hexagonal Fe₃Al₂Ge (space group P6₃/mmc, no. 194) was studied in PBEsol+DMFT at 600 K with a fixed double counting, paramagnetic, where its DMFT-calculated electronic gap of the paramagnet equals 0.0 eV, its DFT+DMFT mass enhancement factor equals 3.15, its DMFT electronic specific heat coefficient per formula unit equals 125.2 mJ/(mol K²), its highest DMFT-calculated instantaneous local moment along the quantization axis equals 2.03 μB and its largest long-lived local moment along one axis in paramagnetic DMFT equals 1.22 μB.
rhombohedral LaGaTe₂ (space group R3̄m, no. 166) was studied in hybrid DFT (HSE06), where its computed E_gap equals 0.7 eV.
rhombohedral MgMnN₂ (space group R3̄m, no. 166) was studied in DFT (r2SCAN), where its formation energy equals -0.9 eV atom⁻¹.
Experimentally, Bi2O3 (monoclinic, P21/c) has a formation enthalpy of -574 kJ/mol (298 K). Within r2SCAN+rVV10, HP-Bi₂O₃ is found to have a formation energy of -1.3 eV atom⁻¹.